Simulation summary

We ran DFT-r2SCAN on B11 ZrAg (P4/nmm) (at 3 GPa) and found that its resistivity times mean free path, ρλ (in the basal plane) is 11.85 10⁻¹⁶ Ω m² and its resistivity times mean free path, ρλ (along c) is 16.34 10⁻¹⁶ Ω m².
We ran DFT-r2SCAN on beta-Sn (I41/amd) (+1% biaxial strain in the (001) plane) and found that its resistivity times mean free path, ρλ (in the basal plane) is 8.237 10⁻¹⁶ Ω m², its resistivity times mean free path, ρλ (along c) is 9.739 10⁻¹⁶ Ω m², its energy relative to the unstrained cell is 1.952 meV/atom and its mean in-plane stress, positive in tension is 1.120 GPa.
When HfMoC (P3m1) is calculated with DFT-PBEsol, the resistivity times mean free path, ρλ (in the basal plane) is 17.27 10⁻¹⁶ Ω m² and the resistivity times mean free path, ρλ (along c) is 21.12 10⁻¹⁶ Ω m².
We ran DFT-r2SCAN on ε-HfH₂ ((001) biaxial strain, ε = +0.8%) and found that its resistivity times mean free path, ρλ (in the basal plane) is 19.44 10⁻¹⁶ Ω m², its resistivity times mean free path, ρλ (along c) is 18.89 10⁻¹⁶ Ω m², its energy relative to the unstrained cell is 0.795 meV/atom and its mean in-plane stress, positive in tension is 1.840 GPa.
We ran DFT-PBEsol on LaSi₂Ge₂ (P3̄m1, #164) and found that its resistivity times mean free path, ρλ (in the basal plane) is 10.50 10⁻¹⁶ Ω m², its resistivity times mean free path, ρλ (along c) is 14.12 10⁻¹⁶ Ω m², its Poisson's ratio (Hill average) is 0.311, its longitudinal speed of sound in a polycrystal is 4.704 km/s, its transverse speed of sound in a polycrystal is 2.466 km/s and its elastic Debye temperature is 297.4 K.
When TiMoVC₂ (R3m, #160) is calculated with DFT-PBEsol, the resistivity times mean free path, ρλ (in the basal plane) is 13.67 10⁻¹⁶ Ω m², the resistivity times mean free path, ρλ (along c) is 12.67 10⁻¹⁶ Ω m², the Poisson's ratio (Hill average) is 0.260, the longitudinal speed of sound in a polycrystal is 8.084 km/s, the transverse speed of sound in a polycrystal is 4.602 km/s and the elastic Debye temperature is 687.1 K.
When fluorite-type LaH₂ (Fm3̄m, #225) ((001) biaxial strain, ε = -0.5%) is calculated with DFT-PBEsol, the resistivity times mean free path, ρλ (in the basal plane) is 16.60 10⁻¹⁶ Ω m², the resistivity times mean free path, ρλ (along c) is 16.98 10⁻¹⁶ Ω m², the energy relative to the unstrained cell is 0.193 meV/atom and the mean in-plane stress, positive in tension is -0.427 GPa.
We ran optB88-vdW on fcc Ir (Fm3̄m, #225) ((001) biaxial strain, ε = +1.5%) and found that its resistivity times mean free path, ρλ (in the basal plane) is 3.656 10⁻¹⁶ Ω m², its resistivity times mean free path, ρλ (along c) is 3.910 10⁻¹⁶ Ω m², its energy relative to the unstrained cell is 10.94 meV/atom and its mean in-plane stress, positive in tension is 7.658 GPa.